DFT results

According to LAK ΔSCF on r²SCAN geometries, an O atom (of a hydroxyl; neighbours Zn at 1.94 Å (which has 4 O), Zn at 2.14 Å (5 O), Zn at 2.16 Å (4 O); H at 0.967 Å; 0.97 Å from the defect) at interstitial H (charge +1; as a hydroxyl; nearest metals Zn at 2.5 Å, Zn at 2.6 Å, Zn at 2.6 Å, Zn at 2.9 Å and Zn at 3.0 Å) in amorphous In-Ga-Zn oxide (In:Ga:Zn = 1:1:2) (remark: a learned potential made the glass; includes a lasting rearrangement of the glass; without the cell's charged background, about 0.2 eV higher per unit of positive charge) has a core-level O 1s binding-energy shift (relative to its element's mean in the defect-free film) of 2.18 eV.
According to DFT-r2SCAN, a freestanding 1.72 nm (111) film of zirconium mononitride (Fm-3m) (13 atomic planes, top and bottom surfaces terminated by zirconium) (remark: magnetic here, unlike the bulk, perhaps spuriously; functionals differ widely on its moments) has a largest atomic magnetic moment of 0.32 μB, a lowest atomic magnetic moment (negative if opposed to the largest) of -0.06 μB and a net sum of the atomic magnetic moments (per 13-atom cell) of 0.60 μB.
At the ωB97M-V//ωB97X-D3(BJ) level, the gas-phase dissociative electron attachment e⁻ + AlH2(tBu) → AlH2⁻ + tBu (remark: not checked against measurements) shows a thermochemical threshold energy at 0 K of 1.86 eV.
According to HSE06 on r²SCAN+rVV10 geometries, Zr in place of Hf at the 180° domain wall on (010) in polar orthorhombic (Pca21) HfO2 (with the tetragonal pattern kept and the polar layers in register, at +1% biaxial strain across the polar axis, charge 0, defect at (0, 0, 0) of the non-polar parent's cell, one defect per 53 Å² of wall) (remark: not checked against measurements) has a binding energy to the wall (positive if they attract) of 0.018 eV and a size of its energy difference between the two domains of 0.001 eV.
At the r²SCAN+rVV10 on rev-vdW-DF2 geometries level, an ordered monolayer of the carboxylic acid C11H5F17O2 (R-COOH → RCOO* + ½ H2, R = 1H,1H,2H,2H-perfluorodecyl) on W(110) (clean surface) (molecular coverage 2.83 nm⁻², 1 per periodic cell) (remark: this kind of calculation missed its lab check; such changes were mostly too negative) shows a change in work function on coating of -1.05 eV.
According to DFT-r2SCAN, Co_i in corundum-type gallium(III) oxide (remark: this charge state isn't settled) has a distance from the Co atom to its nearest neighbour, O (charge +2) of 2.03 Å.
According to rev-vdW-DF2, the surface reaction CH3NH2(a) → CH2NH2(a) + H(a) on the Si termination of HfSi(210) (unit cell axes b < c < a) (remark: this method missed its lab check) has an activation barrier from the adsorbed reactant of 1.29 eV and an energy of the transition state relative to the gas-phase reactant of -0.20 eV.
According to optB88-vdW//rev-vdW-DF2, decomposition of adsorbed CHOH to adsorbed CH and adsorbed OH on Al/Rh-terminated RhAl(110) (remark: not checked against measurements) has a reaction energy (each species adsorbed separately) of -0.65 eV.